First-principles data

VAgF6 in R-3, neutral v_Ag, 32-atom supercell, elemental reference states
functional: N12
remark: doubtful: it includes the strain energy of another functional's geometry
ΔE_f: 2.0 eV

Ga3AlN3P in P3m1, neutral N vacancy (site 2 of 6), 48-atom cell, from the pure elements
functional: PET-OMat-S (machine-learned potential)
ΔE_f: 4.6 eV

Ti5NbIr6 in Immm, neutral N interstitial, 24-atom cell, from the pure elements
functional: r²SCAN+SOC
remark: doubtful: it includes the strain energy of another functional's geometry
ΔE_f: -1.2 eV

Rh2SrP2 in P3_221, neutral V_Sr, 30-atom supercell, elemental reference states
functional: r2SCAN
ΔE_f: 4.0 eV

AlAgSiTe4 in I-4, neutral Li_i, 35-atom supercell, elemental reference states
functional: PET-OMat-S (machine-learned potential)
ΔE_f: -0.8 eV

MoBaO3 in P6_3/mmc, neutral V_O (site 1 of 2), 40-atom supercell, elemental reference states
functional: optPBE-vdW
remark: doubtful: it includes the strain energy of another functional's geometry
ΔE_f: 6.0 eV

Cr5V3 in P4/mmm, neutral O_i, 32-atom simulation cell, Cr-rich chemical potentials
functional: PBEsol
ΔE_f: -1.1 eV

KHTeOF4 in P2_1, neutral V_F (site 3 of 4), 32-atom supercell, elemental reference states
functional: TM
remark: doubtful: it includes the strain energy of another functional's geometry
ΔE_f: 4.6 eV

Al4Ga3P6As in R3m, neutral Al_Ga (next to 1 As and 3 P), 42-atom supercell, elemental reference states
functional: SevenNet-l3i5 (machine-learned potential)
ΔE_f: -0.4 eV

ordered LiMg0.5Zn0.5N in R3m, neutral Li_Mg, 24-atom supercell, elemental reference states
functional: MACE-MPA-0 (machine-learned potential)
ΔE_f: 1.1 eV

Bi4Ag3YBa2 in P-4m2, neutral V_Ba, 30-atom supercell, elemental reference states
functional: HSE06
remark: doubtful: it includes the strain energy of another functional's geometry
ΔE_f: 2.3 eV

Au6Pd in P4/mmm, neutral Pd_i, 28-atom simulation cell, Au-rich chemical potentials
functional: HSE06
remark: doubtful: it includes the strain energy of another functional's geometry
ΔE_f: -0.8 eV

ordered In0.4Ga0.6P in I-4m2, neutral V_P (next to 4 Ga), 30-atom supercell, elemental reference states
functional: r²SCAN+rVV10
ΔE_f: 4.0 eV

AlCu3Ti4 in P4mm, neutral V_Ti (site 3 of 4), 32-atom supercell, elemental reference states
functional: PBEsol
ΔE_f: 2.7 eV

Cu2TeBr6 in R-3, neutral Te_Cu, 36-atom supercell, elemental reference states
functional: r²SCAN+D3(BJ)
ΔE_f: 2.3 eV

NiCu3Sr2As4 in P-4m2, neutral V_As (site 2 of 3), 30-atom supercell, elemental reference states
functional: r²SCAN+rVV10
ΔE_f: 0.7 eV